First-principles data

compound & symmetry & case & functional & result \\
\hline
ordered Hf$_{0.5}$Ti$_{0.5}$Ni(010) & P2$_{1}$/m, #11 & 9.9 Å film & hybrid DFT (HSE06) & average DOS within approximately ±0.2 eV of the Fermi level 0.557 states/eV per atom \\
Co$_{3}$NiAl$_{4}$ & P4/mmm, #123 & neutral O interstitial, 32-atom cell & DFT (PBEsol) & average DOS within approximately ±0.4 eV of the Fermi level 0.512 states/eV per atom; M$_{tot}$ per cell 0.000 μB; maximum spin magnetic moment on a single atom 0.000 μB \\
Y$_{2}$Co$_{3}$Ge & P6$_{3}$/mmc, #194 & neutral Co-on-Ge antisite, 36-atom cell & hybrid DFT (HSE06) & average DOS within approximately ±0.4 eV of the Fermi level 0.339 states/eV per atom; spin polarization ratio near the Fermi energy -3.43 %; M$_{tot}$ per cell 26.24 μB; maximum spin magnetic moment on a single atom 2.041 μB \\
W$_{3}$Cr$_{2}$N$_{5}$ & P-6m2, #187 & vanadium substitutional on W (site 2 of 2), 1 in 12 & DFT (r2SCAN) & average DOS within approximately ±0.4 eV of the Fermi level 0.696 states/eV per atom \\